First-principles data

compound	space group	theory	result
gadolinium hafnate	No. 12	r2SCAN	electron effective mass at 2° from the normal to the ab plane 0.55 m_0; electron mass parallel to the b-axis 0.56 m_0; effective mass of electrons at an angle of 2° to the crystallographic a axis 0.60 m_0
NdNaSeS	No. 160	r2SCAN+rVV10	electron effective mass in the ab plane 0.47 m_0; me* along c 0.63 m_0
Y₄CSeS₂	No. 10	r2SCAN	average interband ε₂ between 800 and 2500 nm 12
Cu2ZrTe2Se	C2/m	r2SCAN	average Bader volume per Cu atom 14.8 Å3; average Bader volume per Zr atom 14.6 Å3; average Bader volume per Te atom 36.4 Å3; average Bader volume per Se atom 30.5 Å3